Simulation summary

[DFT-PBEsol] D022 TaAl3 in I4/mmm, Mg substituting for Al (site 1 of 2), 1 in 27: density of states within about 0.4 eV of the Fermi level = 0.206 states/eV per atom
[SOGGA] BaSrPd₂Ga₂ in P-3m1: density of states within about 0.4 eV of the Fermi level = 0.721 states/eV per atom
[hybrid DFT (HSE06)] In4NAs3 in Amm2: density of states within about 0.4 eV of the Fermi level = 0.108 states/eV per atom
[DFT (r2SCAN)] LaCoGe in P4/nmm, neutral germanium self-interstitial (Geᵢ), 24-atom supercell: density of states within about 0.4 eV of the Fermi level = 0.648 states/eV per atom, spin polarisation near the Fermi level = 5.84 %, net spin moment of the cell = 4.017 μB, largest spin moment on one atom = 1.090 μB
[hybrid DFT (HSE06)] Cu₃SbS₄ in Pmn2₁, bismuth substitutional on sulfur (Bi_S) (site 3 of 3), site fraction 1/16: density of states within about 0.4 eV of the Fermi level = 0.251 states/eV per atom
[DFT (LDA)] Mg₅Ag₆Al in C2/m: density of states within about 0.4 eV of the Fermi level = 0.271 states/eV per atom
[r²SCAN-L] SrMg2PtGe in I4mm, neutral Sr vacancy, 25-atom cell: density of states within about 0.4 eV of the Fermi level = 0.472 states/eV per atom
[DFT (LDA)] ScHfZr₆ in P-6m2, neutral hafnium-on-zirconium antisite defect (Hf_Zr) (site 2 of 2), 24-atom supercell: density of states within about 0.4 eV of the Fermi level = 1.030 states/eV per atom
[r²SCAN-L] PtNiCuAl3 in P3m1, neutral Cu-on-Pt antisite, 36-atom cell: density of states within about 0.4 eV of the Fermi level = 0.267 states/eV per atom
[BEEF-vdW] Ca₃PdAg₂ in P4/mmm, neutral calcium vacancy (V_Ca) (14-fold site), 24-atom supercell (remark: doubtful): density of states within about 0.4 eV of the Fermi level = 0.513 states/eV per atom
[DFT (r2SCAN)] Hf₂ZrSe₂Te₄ in P3m1: density of states within about 0.4 eV of the Fermi level = 0.165 states/eV per atom
[hybrid DFT (HSE06)] Ba3GaO5 in I4/mcm, F substituting for O (14-fold site), 1 in 20: density of states within about 0.4 eV of the Fermi level = 0.734 states/eV per atom
[DFT (r2SCAN)] Hf3Zr5N8 in P3m1: density of states within about 0.4 eV of the Fermi level = 0.252 states/eV per atom
[rVV10] 1T'-TaTe₂: density of states within about 0.4 eV of the Fermi level = 0.419 states/eV per atom
[hybrid DFT (HSE06)] Sr₂PtPd₃Ga₄ in P-4m2, neutral gallium vacancy (V_Ga) (site 3 of 3), 30-atom supercell: density of states within about 0.4 eV of the Fermi level = 0.377 states/eV per atom
[MS1] La₂FeRhSi₄ in Pm: density of states within about 0.4 eV of the Fermi level = 0.366 states/eV per atom